First-principles data

PET-OMAD-S (machine-learned potential) run on ZnGeO3 [Pnma], (001) surface, 10.0 Å film finished: surface energy σ = 1.29 J m-2
PBEsol run on antifluorite Rb2O (110), t_film = 14.2 Å finished: surface energy σ = 0.27 J m-2